Relaxed structures from a DFT study of Mn on Ag's site at the 1/2⟨110⟩ edge dislocation in Ag (Fm-3m)

They can include metastable forms and reference structures, such as a clean host or a free molecule. Learned potentials proposed many of the starting structures, and made any amorphous part.

The defect in the dipole's cell (Ag743Mn, net moment 4.1 μB), relaxed in PBEsol with the first 502 atoms held:
744
Lattice="44.7243 0 0 0.0742 28.0606 2.4825 0 0 9.93" pbc="T T T"
Ag 17.828 1.309 0.727
Ag 14.84 1.382 0.706
Ag 21.371 8.113 0.733
Ag 26.768 0.944 0.816
Ag 29.738 0.881 0.825
Ag 32.713 0.858 0.827
Ag 35.686 0.871 0.828
Ag 38.652 0.923 0.821
Ag 41.619 1.02 0.801
Ag 23.794 1.052 0.793
Ag 20.813 1.187 0.76
Ag 2.205 8.219 0.763
Ag 18.615 8.267 0.823
Ag 4.942 8.344 0.886
Ag 15.89 8.344 0.969
Ag 7.666 8.354 1.034
Ag 10.408 8.318 1.119
Ag 13.159 8.323 1.093
Ag 7.291 3.689 1.427
Ag 10.323 3.689 1.405
Ag 13.361 3.683 1.412
Ag 16.388 3.652 1.448
Ag 22.384 3.413 1.539
Ag 1.283 3.509 1.516
Ag 19.396 3.549 1.497
Ag 4.277 3.631 1.471
Ag 28.517 10.221 1.529
Ag 31.339 10.193 1.513
Ag 34.165 10.188 1.512
Ag 36.99 10.206 1.524
Ag 39.812 10.262 1.542
Ag 28.304 3.215 1.581
Ag 31.247 3.175 1.585
Ag 34.188 3.17 1.587
Ag 37.128 3.201 1.586
Ag 25.353 3.294 1.567
Ag 40.073 3.27 1.574
Ag 43.03 3.377 1.551
Ag 25.702 10.288 1.553
Ag 22.903 10.407 1.585
Ag 42.62 10.367 1.566
Ag 20.121 10.562 1.635
Ag 39.712 17.345 1.584
Ag 25.831 17.373 1.585
Ag 17.342 10.686 1.708
Ag 23.053 17.515 1.652
Ag 20.268 17.665 1.696
Ag 17.464 17.769 1.726
Ag 14.562 10.723 1.789
Ag 8.808 5.973 2.09
Ag 11.844 5.965 2.076
Ag 14.892 5.957 2.115
Ag 32.773 19.72 2.148
Ag 17.975 5.896 2.209
Ag 5.738 5.956 2.161
Ag 30.025 19.703 2.204
Ag 35.52 19.691 2.205
Ag 41.464 5.625 2.344
Ag 23.972 5.651 2.331
Ag 44.409 5.737 2.311
Ag 21.005 5.773 2.288
Ag 2.676 5.865 2.253
Ag 32.761 12.556 2.338
Ag 27.299 19.698 2.344
Ag 38.246 19.675 2.345
Ag 29.819 5.511 2.363
Ag 32.726 5.492 2.366
Ag 35.631 5.503 2.367
Ag 38.542 5.545 2.361
Ag 26.904 5.562 2.354
Ag 27.154 12.611 2.386
Ag 29.958 12.569 2.353
Ag 35.565 12.558 2.35
Ag 38.371 12.588 2.378
Ag 24.356 12.707 2.422
Ag 41.173 12.672 2.41
Ag 21.567 12.853 2.458
Ag 18.78 12.996 2.5
Ag 24.57 19.807 2.48
Ag 40.269 26.726 2.541
Ag 25.29 26.754 2.535
Ag 22.306 26.885 2.501
Ag 19.326 27.015 2.471
Ag 16.354 27.112 2.452
Ag 15.985 13.076 2.55
Ag 21.801 19.961 2.551
Ag 18.983 20.08 2.573
Ag 31.277 26.631 2.572
Ag 34.289 26.625 2.573
Ag 37.287 26.649 2.564
Ag 28.276 26.666 2.561
Ag 19.32 1.252 3.226
Ag 13.339 1.399 3.183
Ag 16.335 1.353 3.197
Ag 31.307 7.837 3.17
Ag 34.17 7.833 3.171
Ag 25.595 7.933 3.179
Ag 28.447 7.867 3.174
Ag 37.033 7.854 3.174
Ag 39.893 7.911 3.177
Ag 22.768 8.042 3.195
Ag 42.737 8.008 3.181
Ag 0.821 8.142 3.21
Ag 28.582 14.949 3.192
Ag 31.373 14.935 3.154
Ag 34.161 14.929 3.153
Ag 36.953 14.933 3.188
Ag 25.787 15.014 3.243
Ag 39.749 14.986 3.238
Ag 28.253 0.907 3.305
Ag 31.225 0.865 3.309
Ag 34.2 0.86 3.31
Ag 37.169 0.891 3.308
Ag 25.282 0.993 3.289
Ag 40.134 0.966 3.295
Ag 22.304 1.118 3.26
Ag 43.105 1.082 3.269
Ag 19.987 8.192 3.252
Ag 3.578 8.291 3.299
Ag 22.998 15.146 3.287
Ag 20.211 15.298 3.324
Ag 17.251 8.322 3.375
Ag 6.304 8.363 3.445
Ag 17.415 15.407 3.36
Ag 20.63 22.358 3.43
Ag 17.692 22.455 3.404
Ag 14.527 8.338 3.522
Ag 23.609 22.231 3.481
Ag 9.034 8.334 3.572
Ag 11.785 8.315 3.603
Ag 26.657 22.117 3.568
Ag 38.895 22.092 3.571
Ag 29.737 22.073 3.653
Ag 32.779 22.068 3.678
Ag 35.819 22.06 3.653
Ag 5.781 3.67 3.93
Ag 8.806 3.692 3.894
Ag 11.843 3.686 3.887
Ag 14.876 3.675 3.91
Ag 32.771 17.316 3.92
Ag 35.542 17.3 3.949
Ag 23.871 3.349 4.037
Ag 41.549 3.32 4.047
Ag 44.516 3.442 4.017
Ag 20.892 3.481 4.002
Ag 2.778 3.575 3.977
Ag 17.894 3.609 3.955
Ag 27.108 10.249 4.022
Ag 29.928 10.204 4.002
Ag 32.752 10.188 3.993
Ag 35.578 10.193 3.999
Ag 38.402 10.228 4.015
Ag 24.3 10.341 4.05
Ag 41.218 10.309 4.035
Ag 27.222 17.332 4.026
Ag 30.001 17.311 3.951
Ag 38.321 17.31 4.025
Ag 26.83 3.249 4.058
Ag 29.776 3.19 4.066
Ag 32.718 3.168 4.068
Ag 35.658 3.181 4.069
Ag 38.599 3.23 4.064
Ag 44.016 10.436 4.065
Ag 21.511 10.482 4.09
Ag 24.442 17.438 4.104
Ag 18.733 10.634 4.151
Ag 15.952 10.715 4.233
Ag 21.663 17.594 4.159
Ag 18.868 17.723 4.195
Ag 22.225 24.591 4.223
Ag 19.252 24.716 4.192
Ag 13.175 10.72 4.3
Ag 31.262 24.349 4.346
Ag 34.299 24.343 4.347
Ag 28.23 24.369 4.316
Ag 37.328 24.352 4.319
Ag 25.218 24.456 4.268
Ag 16.433 5.937 4.64
Ag 7.278 5.972 4.6
Ag 10.327 5.968 4.559
Ag 13.363 5.963 4.571
Ag 31.397 19.716 4.645
Ag 34.149 19.71 4.645
Ag 19.499 5.839 4.736
Ag 4.199 5.92 4.693
Ag 28.363 5.532 4.842
Ag 31.273 5.498 4.847
Ag 34.178 5.494 4.849
Ag 37.086 5.52 4.848
Ag 25.441 5.602 4.827
Ag 40.001 5.581 4.837
Ag 22.495 5.708 4.795
Ag 42.932 5.678 4.812
Ag 1.173 5.801 4.769
Ag 31.359 12.56 4.825
Ag 34.163 12.555 4.823
Ag 36.968 12.568 4.845
Ag 28.661 19.69 4.751
Ag 36.885 19.673 4.752
Ag 28.556 12.584 4.85
Ag 39.773 12.623 4.877
Ag 25.754 12.651 4.886
Ag 22.96 12.776 4.922
Ag 25.937 19.738 4.901
Ag 17.839 27.069 4.942
Ag 20.174 12.93 4.96
Ag 17.383 13.045 5.007
Ag 23.192 19.886 5.006
Ag 20.397 20.026 5.048
Ag 26.782 26.703 5.033
Ag 38.779 26.68 5.037
Ag 23.798 26.817 5.001
Ag 20.815 26.952 4.968
Ag 29.774 26.643 5.051
Ag 32.783 26.625 5.056
Ag 35.791 26.632 5.053
Ag 32.767 14.932 5.63
Ag 35.556 14.927 5.65
Ag 20.813 1.187 5.725
Ag 17.828 1.309 5.692
Ag 14.84 1.382 5.671
Ag 29.877 7.848 5.654
Ag 32.739 7.832 5.652
Ag 35.602 7.84 5.655
Ag 27.019 7.895 5.659
Ag 38.464 7.878 5.658
Ag 24.177 7.982 5.667
Ag 41.318 7.954 5.66
Ag 21.371 8.113 5.698
Ag 44.147 8.07 5.673
Ag 2.206 8.219 5.728
Ag 29.979 14.938 5.652
Ag 38.352 14.95 5.695
Ag 27.184 14.973 5.7
Ag 24.391 15.073 5.749
Ag 26.768 0.944 5.781
Ag 29.738 0.881 5.79
Ag 32.713 0.858 5.792
Ag 35.686 0.87 5.793
Ag 38.651 0.923 5.786
Ag 41.619 1.02 5.766
Ag 23.794 1.052 5.758
Ag 18.615 8.267 5.788
Ag 21.605 15.224 5.789
Ag 18.814 15.36 5.824
Ag 4.942 8.344 5.851
Ag 15.89 8.344 5.934
Ag 22.113 22.297 5.934
Ag 19.157 22.411 5.897
Ag 7.666 8.354 5.999
Ag 25.123 22.168 6.002
Ag 10.408 8.318 6.084
Ag 13.159 8.323 6.058
Ag 28.201 22.086 6.099
Ag 37.353 22.067 6.1
Ag 31.261 22.07 6.155
Ag 34.295 22.064 6.155
Ag 4.277 3.631 6.436
Ag 7.291 3.689 6.392
Ag 10.324 3.689 6.37
Ag 13.361 3.683 6.378
Ag 16.388 3.652 6.413
Ag 31.386 17.315 6.411
Ag 34.156 17.31 6.41
Ag 28.304 3.215 6.546
Ag 25.353 3.294 6.532
Ag 40.073 3.27 6.54
Ag 22.384 3.413 6.504
Ag 43.03 3.377 6.516
Ag 1.283 3.509 6.481
Ag 19.396 3.549 6.462
Ag 28.517 10.221 6.494
Ag 31.34 10.193 6.478
Ag 34.165 10.188 6.477
Ag 36.99 10.206 6.489
Ag 25.702 10.289 6.518
Ag 39.812 10.262 6.507
Ag 42.62 10.367 6.531
Ag 28.612 17.314 6.467
Ag 36.931 17.296 6.466
Ag 39.712 17.345 6.549
Ag 25.831 17.373 6.55
Ag 31.247 3.175 6.55
Ag 34.188 3.17 6.552
Ag 37.128 3.201 6.55
Ag 22.903 10.407 6.55
Ag 20.121 10.562 6.6
Ag 23.053 17.515 6.617
Ag 17.343 10.687 6.673
Ag 20.268 17.665 6.661
Ag 17.464 17.769 6.691
Ag 23.719 24.522 6.727
Ag 20.736 24.657 6.689
Ag 17.773 24.765 6.664
Ag 14.563 10.723 6.754
Ag 32.781 24.347 6.833
Ag 35.816 24.342 6.819
Ag 26.722 24.403 6.775
Ag 29.744 24.354 6.817
Ag 38.835 24.379 6.779
Ag 11.843 5.965 7.041
Ag 5.738 5.956 7.126
Ag 8.807 5.973 7.055
Ag 14.893 5.957 7.08
Ag 32.773 19.72 7.113
Ag 2.676 5.865 7.218
Ag 17.974 5.896 7.174
Ag 30.026 19.703 7.169
Ag 35.52 19.691 7.17
Ag 29.819 5.511 7.328
Ag 32.726 5.492 7.331
Ag 35.631 5.503 7.332
Ag 38.542 5.546 7.326
Ag 26.904 5.562 7.319
Ag 41.464 5.625 7.309
Ag 23.972 5.651 7.296
Ag 44.409 5.737 7.276
Ag 21.005 5.773 7.252
Ag 29.958 12.569 7.318
Ag 32.761 12.556 7.303
Ag 35.565 12.558 7.314
Ag 38.371 12.589 7.343
Ag 27.299 19.698 7.309
Ag 38.246 19.675 7.31
Ag 27.154 12.611 7.351
Ag 24.356 12.707 7.386
Ag 41.173 12.673 7.375
Ag 21.567 12.853 7.423
Ag 24.57 19.807 7.445
Ag 19.326 27.015 7.436
Ag 16.354 27.112 7.416
Ag 18.78 12.996 7.465
Ag 15.985 13.076 7.515
Ag 21.801 19.961 7.516
Ag 18.983 20.08 7.538
Ag 31.277 26.631 7.537
Ag 34.289 26.625 7.538
Ag 37.287 26.649 7.529
Ag 28.276 26.666 7.526
Ag 40.269 26.726 7.506
Ag 25.29 26.754 7.5
Ag 22.306 26.885 7.466
Ag 13.339 1.398 8.148
Ag 31.307 7.837 8.135
Ag 34.17 7.833 8.136
Ag 25.595 7.933 8.144
Ag 28.447 7.867 8.139
Ag 37.033 7.854 8.139
Ag 39.893 7.911 8.141
Ag 42.737 8.008 8.146
Ag 31.374 14.934 8.119
Ag 34.161 14.929 8.118
Ag 22.304 1.118 8.225
Ag 43.105 1.082 8.234
Ag 19.32 1.252 8.191
Ag 16.335 1.353 8.162
Ag 22.768 8.043 8.16
Ag 0.821 8.142 8.175
Ag 19.987 8.192 8.217
Ag 28.582 14.949 8.157
Ag 36.954 14.932 8.153
Ag 25.787 15.014 8.208
Ag 39.749 14.986 8.203
Ag 28.253 0.907 8.27
Ag 31.225 0.865 8.274
Ag 34.2 0.86 8.275
Ag 37.169 0.891 8.273
Ag 25.282 0.993 8.254
Ag 40.134 0.966 8.26
Ag 3.578 8.291 8.264
Ag 17.251 8.322 8.34
Ag 22.998 15.146 8.252
Ag 20.211 15.298 8.289
Ag 17.414 15.407 8.325
Ag 6.304 8.363 8.41
Ag 23.609 22.231 8.445
Ag 20.63 22.358 8.395
Ag 17.692 22.455 8.369
Ag 9.034 8.333 8.537
Ag 14.527 8.338 8.487
Ag 26.657 22.117 8.533
Ag 38.895 22.092 8.536
Ag 11.785 8.315 8.568
Ag 29.736 22.073 8.618
Ag 32.778 22.068 8.644
Ag 35.819 22.06 8.618
Ag 2.778 3.575 8.942
Ag 17.894 3.609 8.92
Ag 5.782 3.67 8.895
Ag 8.805 3.692 8.86
Ag 11.843 3.686 8.852
Ag 14.877 3.675 8.874
Ag 30 17.311 8.915
Ag 32.771 17.316 8.884
Ag 35.542 17.3 8.913
Ag 26.83 3.249 9.023
Ag 29.776 3.19 9.031
Ag 32.718 3.168 9.033
Ag 35.658 3.181 9.034
Ag 38.599 3.23 9.029
Ag 23.871 3.349 9.002
Ag 41.55 3.319 9.012
Ag 44.516 3.442 8.982
Ag 20.893 3.481 8.967
Ag 27.108 10.249 8.987
Ag 29.928 10.204 8.967
Ag 32.752 10.188 8.958
Ag 35.578 10.193 8.964
Ag 38.402 10.228 8.98
Ag 24.3 10.341 9.015
Ag 41.218 10.309 9
Ag 44.016 10.436 9.03
Ag 27.222 17.332 8.99
Ag 38.321 17.309 8.989
Ag 21.51 10.483 9.055
Ag 18.732 10.634 9.116
Ag 24.442 17.438 9.068
Ag 21.663 17.594 9.123
Ag 15.952 10.715 9.198
Ag 18.868 17.723 9.159
Ag 25.218 24.456 9.233
Ag 22.225 24.591 9.188
Ag 19.252 24.716 9.157
Ag 13.175 10.721 9.265
Ag 31.262 24.349 9.311
Ag 34.3 24.343 9.312
Ag 28.231 24.369 9.281
Ag 37.328 24.352 9.284
Ag 10.328 5.968 9.524
Ag 13.363 5.963 9.535
Ag 16.434 5.937 9.606
Ag 7.278 5.973 9.566
Ag 31.397 19.716 9.609
Ag 34.149 19.71 9.609
Ag 1.173 5.801 9.734
Ag 19.5 5.839 9.701
Ag 4.199 5.92 9.658
Ag 28.661 19.69 9.715
Ag 36.885 19.673 9.716
Ag 28.363 5.532 9.807
Ag 31.273 5.498 9.812
Ag 34.178 5.494 9.814
Ag 37.086 5.52 9.813
Ag 25.441 5.602 9.792
Ag 40.001 5.581 9.802
Ag 22.495 5.708 9.76
Ag 42.932 5.678 9.777
Ag 28.556 12.584 9.816
Ag 31.36 12.56 9.79
Ag 34.163 12.555 9.788
Ag 36.968 12.568 9.81
Ag 39.773 12.623 9.842
Ag 25.754 12.651 9.851
Ag 22.961 12.776 9.887
Ag 20.174 12.93 9.925
Ag 25.937 19.739 9.865
Ag 20.815 26.952 9.932
Ag 17.839 27.069 9.906
Ag 17.383 13.045 9.972
Ag 23.192 19.886 9.97
Ag 20.397 20.026 10.012
Ag 29.774 26.643 10.015
Ag 32.783 26.625 10.02
Ag 35.791 26.632 10.017
Ag 26.782 26.703 9.997
Ag 38.779 26.68 10.001
Ag 23.798 26.817 9.965
Ag 29.877 7.848 10.619
Ag 32.739 7.832 10.617
Ag 35.602 7.84 10.62
Ag 27.019 7.895 10.624
Ag 38.464 7.878 10.623
Ag 24.177 7.982 10.632
Ag 41.318 7.954 10.625
Ag 44.147 8.07 10.638
Ag 29.979 14.938 10.616
Ag 32.767 14.932 10.595
Ag 35.557 14.928 10.613
Ag 38.352 14.95 10.66
Ag 27.184 14.973 10.664
Ag 24.391 15.073 10.713
Ag 21.605 15.224 10.753
Ag 18.814 15.36 10.788
Ag 22.113 22.297 10.898
Ag 19.158 22.411 10.861
Ag 25.123 22.168 10.966
Ag 28.2 22.085 11.064
Ag 31.261 22.07 11.119
Ag 34.295 22.064 11.119
Ag 37.354 22.067 11.065
Ag 28.612 17.314 11.432
Ag 31.387 17.315 11.375
Ag 34.156 17.31 11.374
Ag 36.93 17.296 11.43
Ag 17.773 24.765 11.628
Ag 26.722 24.403 11.739
Ag 38.835 24.379 11.743
Ag 23.719 24.522 11.691
Ag 20.736 24.657 11.653
Ag 32.781 24.346 11.797
Ag 35.816 24.342 11.783
Ag 29.744 24.354 11.781
Ag 2.852 1.277 0.74
Ag 5.831 1.37 0.713
Ag 8.822 1.406 0.7
Ag 11.834 1.407 0.699
Ag 44.595 1.149 0.772
Ag 0.684 10.512 1.604
Ag 3.463 10.66 1.666
Ag 6.243 10.735 1.748
Ag 42.49 17.479 1.653
Ag 0.551 17.631 1.697
Ag 3.352 17.747 1.723
Ag 6.171 17.836 1.728
Ag 14.646 17.823 1.748
Ag 9.019 10.731 1.816
Ag 11.79 10.718 1.832
Ag 8.997 17.843 1.757
Ag 11.821 17.844 1.76
Ag 43.965 12.809 2.443
Ag 7.436 27.15 2.446
Ag 10.408 27.176 2.445
Ag 13.382 27.162 2.445
Ag 2.026 12.96 2.48
Ag 4.818 13.07 2.525
Ag 40.978 19.774 2.481
Ag 43.251 26.848 2.509
Ag 1.504 26.981 2.479
Ag 4.474 27.085 2.457
Ag 7.613 13.108 2.575
Ag 10.404 13.104 2.604
Ag 13.192 13.099 2.594
Ag 43.749 19.926 2.555
Ag 1.844 20.052 2.571
Ag 4.7 20.14 2.56
Ag 7.538 20.188 2.563
Ag 10.407 20.202 2.58
Ag 13.271 20.192 2.584
Ag 16.133 20.155 2.579
Ag 1.361 1.216 3.239
Ag 4.341 1.33 3.209
Ag 7.324 1.394 3.189
Ag 10.328 1.41 3.181
Ag 42.54 15.107 3.281
Ag 0.603 15.261 3.318
Ag 3.396 15.386 3.349
Ag 6.198 15.46 3.38
Ag 9.003 15.478 3.408
Ag 11.807 15.477 3.414
Ag 14.611 15.459 3.394
Ag 0.199 22.324 3.434
Ag 3.139 22.427 3.404
Ag 6.052 22.502 3.396
Ag 8.956 22.533 3.387
Ag 11.864 22.539 3.388
Ag 14.773 22.514 3.391
Ag 41.943 22.197 3.484
Ag 2.074 10.59 4.115
Ag 41.102 17.404 4.104
Ag 4.852 10.709 4.188
Ag 43.881 17.557 4.16
Ag 1.951 17.696 4.195
Ag 4.762 17.792 4.21
Ag 7.582 17.838 4.228
Ag 10.407 17.847 4.244
Ag 13.233 17.837 4.238
Ag 16.056 17.801 4.221
Ag 43.33 24.555 4.23
Ag 1.579 24.682 4.196
Ag 4.53 24.781 4.179
Ag 7.472 24.842 4.171
Ag 16.297 24.804 4.174
Ag 10.41 24.864 4.167
Ag 13.352 24.852 4.169
Ag 7.633 10.738 4.269
Ag 10.405 10.721 4.314
Ag 40.338 24.426 4.272
Ag 42.57 12.736 4.908
Ag 0.634 12.887 4.943
Ag 39.61 19.711 4.902
Ag 2.989 27.04 4.949
Ag 5.955 27.127 4.932
Ag 14.868 27.142 4.929
Ag 8.921 27.169 4.927
Ag 11.894 27.172 4.927
Ag 3.421 13.022 4.985
Ag 6.216 13.094 5.034
Ag 42.357 19.851 5.009
Ag 41.76 26.783 5.007
Ag 44.741 26.915 4.976
Ag 9.009 13.107 5.076
Ag 11.797 13.102 5.087
Ag 14.588 13.092 5.057
Ag 0.429 19.993 5.051
Ag 3.264 20.101 5.059
Ag 17.56 20.122 5.059
Ag 6.118 20.168 5.061
Ag 8.977 20.198 5.065
Ag 11.839 20.2 5.067
Ag 14.703 20.178 5.064
Ag 44.595 1.149 5.737
Ag 2.852 1.276 5.706
Ag 5.831 1.369 5.679
Ag 8.822 1.406 5.666
Ag 11.834 1.407 5.664
Ag 41.147 15.039 5.743
Ag 43.933 15.184 5.783
Ag 1.998 15.33 5.817
Ag 4.796 15.431 5.846
Ag 16.013 15.439 5.86
Ag 7.601 15.474 5.877
Ag 10.405 15.48 5.898
Ag 13.209 15.471 5.889
Ag 43.44 22.262 5.938
Ag 1.672 22.38 5.899
Ag 4.597 22.467 5.885
Ag 7.506 22.52 5.877
Ag 10.411 22.54 5.869
Ag 13.318 22.531 5.872
Ag 16.231 22.489 5.878
Ag 40.429 22.137 6.005
Ag 0.684 10.512 6.569
Ag 3.463 10.66 6.632
Ag 42.491 17.479 6.618
Ag 6.243 10.734 6.714
Ag 0.552 17.631 6.662
Ag 3.356 17.751 6.688
Ag 6.171 17.816 6.703
Ag 8.993 17.846 6.722
Ag 11.821 17.844 6.726
Ag 14.645 17.823 6.713
Ag 41.836 24.488 6.732
Ag 0.095 24.621 6.694
Ag 3.056 24.738 6.669
Ag 6.002 24.816 6.655
Ag 14.824 24.833 6.653
Ag 8.941 24.859 6.651
Ag 11.88 24.862 6.651
Ag 9.02 10.73 6.781
Ag 11.79 10.717 6.796
Ag 43.965 12.809 7.408
Ag 2.026 12.959 7.445
Ag 40.978 19.774 7.447
Ag 1.504 26.981 7.444
Ag 4.473 27.086 7.422
Ag 7.436 27.151 7.411
Ag 10.408 27.176 7.41
Ag 13.382 27.162 7.41
Ag 4.818 13.071 7.491
Ag 7.613 13.109 7.54
Ag 43.749 19.926 7.519
Ag 1.844 20.052 7.543
Ag 13.271 20.192 7.547
Ag 16.133 20.155 7.544
Ag 43.251 26.848 7.473
Ag 10.404 13.103 7.569
Ag 13.192 13.099 7.559
Ag 4.699 20.139 7.559
Ag 7.537 20.187 7.562
Ag 10.407 20.202 7.552
Ag 10.326 1.409 8.146
Ag 1.362 1.214 8.203
Ag 4.341 1.329 8.174
Ag 7.324 1.393 8.153
Ag 42.541 15.108 8.247
Ag 0.603 15.261 8.283
Ag 3.396 15.388 8.314
Ag 6.198 15.462 8.347
Ag 9.003 15.481 8.373
Ag 11.806 15.477 8.38
Ag 14.61 15.46 8.359
Ag 41.943 22.197 8.449
Ag 0.199 22.324 8.399
Ag 3.133 22.431 8.371
Ag 6.053 22.483 8.371
Ag 8.961 22.537 8.353
Ag 11.864 22.539 8.353
Ag 14.774 22.514 8.357
Ag 2.074 10.591 9.08
Ag 41.103 17.405 9.068
Ag 43.883 17.558 9.126
Ag 4.532 24.777 9.143
Ag 7.47 24.837 9.135
Ag 16.297 24.804 9.139
Ag 10.411 24.865 9.134
Ag 13.352 24.853 9.133
Ag 4.853 10.71 9.153
Ag 7.633 10.739 9.234
Ag 1.954 17.697 9.158
Ag 4.77 17.807 9.184
Ag 10.405 17.848 9.207
Ag 13.232 17.837 9.204
Ag 16.055 17.801 9.185
Ag 7.575 17.853 9.201
Ag 40.338 24.426 9.238
Ag 43.329 24.555 9.194
Ag 1.577 24.684 9.164
Ag 10.405 10.722 9.279
Ag 42.57 12.736 9.873
Ag 0.633 12.886 9.908
Ag 3.422 13.025 9.949
Ag 39.609 19.71 9.867
Ag 44.74 26.916 9.941
Ag 2.991 27.037 9.914
Ag 5.955 27.125 9.897
Ag 14.869 27.142 9.894
Ag 8.92 27.166 9.892
Ag 11.895 27.173 9.892
Ag 6.216 13.097 9.999
Ag 9.009 13.11 10.041
Ag 14.588 13.092 10.022
Ag 42.356 19.851 9.974
Ag 0.428 19.994 10.016
Ag 3.283 20.101 10.024
Ag 17.561 20.123 10.024
Mn 6.118 20.165 10.025
Ag 8.958 20.198 10.029
Ag 11.841 20.2 10.032
Ag 14.704 20.178 10.029
Ag 41.759 26.783 9.972
Ag 11.798 13.101 10.051
Ag 41.146 15.038 10.708
Ag 43.933 15.183 10.748
Ag 1.997 15.329 10.781
Ag 4.797 15.435 10.812
Ag 16.013 15.439 10.825
Ag 7.6 15.478 10.843
Ag 4.609 22.454 10.84
Ag 7.494 22.503 10.832
Ag 10.408 22.539 10.836
Ag 13.316 22.53 10.836
Ag 16.23 22.489 10.843
Ag 10.405 15.479 10.861
Ag 13.209 15.47 10.855
Ag 43.441 22.261 10.902
Ag 1.675 22.379 10.866
Ag 40.43 22.137 10.97
Ag 3.058 24.735 11.633
Ag 6.002 24.813 11.618
Ag 14.823 24.833 11.618
Ag 8.939 24.856 11.615
Ag 11.88 24.862 11.615
Ag 41.837 24.488 11.697
Ag 0.095 24.621 11.659
